WMg6 in Fm-3m
functional: r²SCAN+SOC
DOS near E$_{F}$ (about ±0.2 eV): 0.910 states/eV per atom

MnCoZn$_{6}$ in Fm$\bar{3}$m, No. 225
functional: PBEsol
DOS near E$_{F}$ (about ±0.2 eV): 0.513 states/eV per atom
spin polarization P close to the Fermi level: -21.11 %
largest local spin magnetic moment μ$_{spin}$: 2.286 Bohr magnetons

Ru$_{4}$Pd$_{4}$Ni in I4/mmm, No. 139, under uniaxial strain of +1% in the [001] direction
functional: r²SCAN+rVV10
DOS near E$_{F}$ (about ±0.2 eV): 1.435 states/eV per atom

tetragonal YC2 in I4/mmm, +1.8% shear strain between [100] and [001]
functional: PBEsol
DOS near E$_{F}$ (about ±0.2 eV): 0.249 states/eV per atom
average Fermi velocity: 9.499 10⁵ m/s
E$_{strain}$: 0.124 meV atom⁻¹
shear stress component: 0.141 GPa

TlGeTe$_{3}$ in P2$_{1}$/m, No. 11
functional: r2SCAN
remark: doubtful: the cell's symmetry or starting geometry may have kept it from a lower structure
DOS near E$_{F}$ (about ±0.2 eV): 0.340 states/eV per atom

Ba$_{2}$IrN$_{6}$ in Fm$\bar{3}$m, No. 225, using the Ba$_{2}$IrO$_{6}$ cell parameters
functional: PBEsol
DOS near E$_{F}$ (about ±0.2 eV): 1.111 states/eV per atom

CoPd$_{2}$ in C2/m, No. 12, spin-unpolarized
functional: HSE12s
DOS near E$_{F}$ (about ±0.2 eV): 0.454 states/eV per atom

CaZnGe in P6$_{3}$/mmc, No. 194
functional: PBEsol+SOC
DOS near E$_{F}$ (about ±0.2 eV): 0.200 states/eV per atom

Al$_{2}$Bi$_{2}$Se$_{5}$ in P$\bar{3}$m1, No. 164, using the In$_{2}$Bi$_{2}$Se$_{5}$ cell parameters
functional: LDA
DOS near E$_{F}$ (about ±0.2 eV): 0.299 states/eV per atom

CoRuAl in P3m1, on the lattice of CoAgAl
functional: HSE06
remark: doubtful: the cell isn't fully relaxed
DOS near E$_{F}$ (about ±0.2 eV): 0.407 states/eV per atom
spin polarization P close to the Fermi level: -18.79 %
largest local spin magnetic moment μ$_{spin}$: 2.111 Bohr magnetons

Ti4C3Sb in R-3m
functional: PBEsol
DOS near E$_{F}$ (about ±0.2 eV): 0.675 states/eV per atom

ordered Sr$_{0.5}$Ca$_{0.5}$P$_{2}$ in C2, No. 5, P = 3 GPa
functional: HSE06
remark: doubtful: the k-mesh, or the interpolation on it, may be too coarse
DOS near E$_{F}$ (about ±0.2 eV): 0.166 states/eV per atom

NaUSe$_{4}$ in R$\bar{3}$m, No. 166
functional: HSE06
remark: doubtful: this method may have relaxed the cell to another structure than the given one
DOS near E$_{F}$ (about ±0.2 eV): 0.666 states/eV per atom

MnTiSb2 in P-3m1
functional: r2SCAN
DOS near E$_{F}$ (about ±0.2 eV): 0.434 states/eV per atom
average Fermi velocity: 4.572 10⁵ m/s
spin polarization P close to the Fermi level: 2.55 %
Hill shear modulus: 43.48 GPa
aggregate Young's modulus Y (VRH): 108.6 GPa
elastic stiffness coefficient c$_{11}$: 114.2 GPa

SnPtS$_{3}$Te in P3m1, No. 156, under uniaxial strain of +0.8% in the [11$\bar{2}$0] direction
functional: vdW-DF3-opt1
DOS near E$_{F}$ (about ±0.2 eV): 0.256 states/eV per atom

SrCuMnGe$_{2}$ in I$\bar{4}$m2, No. 119, [001] axis strained by +3%, remaining dimensions unchanged
functional: HSE06
DOS near E$_{F}$ (about ±0.2 eV): 0.240 states/eV per atom
spin polarization P close to the Fermi level: 17.46 %
largest local spin magnetic moment μ$_{spin}$: 4.314 Bohr magnetons

PuRh$_{3}$ in Pm$\bar{3}$m, No. 221, (110) in-plane biaxial strain of +2%
functional: LAK
DOS near E$_{F}$ (about ±0.2 eV): 4.210 states/eV per atom
average Fermi velocity: 1.047 10⁵ m/s

Co$_{5}$Ir in P4/mmm, No. 123
functional: PBEsol
DOS near E$_{F}$ (about ±0.2 eV): 1.336 states/eV per atom
spin polarization P close to the Fermi level: -37.44 %
largest local spin magnetic moment μ$_{spin}$: 1.655 Bohr magnetons
orbital magnetic moment μ$_{L}$ of the most magnetic species: 0.063 Bohr magnetons

Mo2GaC in P-6m2
functional: PBEsol
remark: doubtful: the average over energy may be far from the value at the Fermi level itself, and can even change the other way
DOS near E$_{F}$ (about ±0.2 eV): 0.561 states/eV per atom

RuSn$_{2}$ in I4/mcm, No. 140, under uniaxial strain of -2.4% in the [100] direction
functional: LDA
DOS near E$_{F}$ (about ±0.2 eV): 0.616 states/eV per atom

TiNbSi$_{4}$ in F222, No. 22, [010] axis strained by -3.6%, remaining dimensions unchanged
functional: SCAN
DOS near E$_{F}$ (about ±0.2 eV): 0.239 states/eV per atom

Ca2In6Cd in P-3m1
functional: PBEsol
DOS near E$_{F}$ (about ±0.2 eV): 0.390 states/eV per atom

CoAl$_{6}$Ge$_{2}$ in P$\bar{6}$, No. 174
functional: M06-SX
DOS near E$_{F}$ (about ±0.2 eV): 0.184 states/eV per atom

Co3Pt2 in P-3m1, -1.5% biaxial strain in the (0001) plane
functional: rSCAN
DOS near E$_{F}$ (about ±0.2 eV): 0.791 states/eV per atom
spin polarization P close to the Fermi level: -38.98 %
largest local spin magnetic moment μ$_{spin}$: 1.996 Bohr magnetons